DFT results

Formula; Symmetry; Case; Functional; Computed smallest direct gap [eV]
Sr2BiTaO6; Pmm2; -; DFT (LDA); 2.167
ordered Cd0.5Zn0.5Te; P3m1; (0001) in-plane biaxial strain of +2%, no out-of-plane cell relaxation; DFT (PBE); 0.539
Ba2TiSnO6; Pmm2; under 9 GPa pressure; GLLB-SC; 4.637
ordered SnPtS3.5Se0.5; P3m1; -; HSE06@PBE; 1.859
ordered InSe0.5S0.5; P-3m1; -; PBE0@PBE; 1.912
Al3InN4; Cm; -; GW (G0W0 from PBEsol); 3.619
YScInN3; P3m1; (11-20)-plane biaxial strain: -2.4%; DFT (PBE); 2.032
BaPbTi2O6; Amm2; -; MS2; 2.729
Al2InGaO6; R3; at 6 GPa; PBE+D3(BJ); 3.696
Al2GeSiO7; Cm; -; WC; 3.534
ZrS2; -; sheet, +1.5% biaxial strain in its plane; HSEsol; 2.585
K2Mg2SbBi; P4mm; -; GW (G0W0 from PBE); 1.117
Rb5AgTe3; P-62m; under 2 GPa pressure; HSE06@PBE; 1.815
Ca2Mg2OF6; Pmmn; +2% biaxial strain in the (001) plane, other dimensions held; HSE06@PBE; 6.270
Na2KS3; Amm2; -; HSE06@PBE; 2.732
LaYSc2O6; Cm; (001)-plane biaxial strain: -1%; vdW-DF-cx; 3.342